First-principles data

r²SCAN+rVV10 run on a-HfO2 (6.7 OH/nm²), trimethylindium adsorbed, 1.19 nm² supercell (remark: one patch of a glass that a learned potential made) finished: closest In···O contact, In of the molecule to O of the surface = 2.34 Å, sum of the Bader net atomic charges over the adsorbed molecule = -0.05 e